the gas-phase ion-pair formation e⁻ + Cu(OiPr) → Cu⁻ + OiPr⁺ (rearranged) + e⁻ was studied in ωB97M-V//ωB97X-D3(BJ) (remark: not checked against measurements), where its thermochemical threshold at 0 K equals 7.10 eV.